| Formula | Space group | Case | Method | Computed bandgap energy [eV] |
|---|---|---|---|---|
| Zr3WRu2Si3 | Amm2 | +1.5% (100) biaxial strain | MS2 | 0.0 |
| Mo2SSe2Te | P3m1 | +1% (0001) biaxial strain | PBE0@PBE | 1.6 |